According to TASK, Al2CNOY (R-3m) has a mh* (harmonic average over directions) of 0.457 m_0.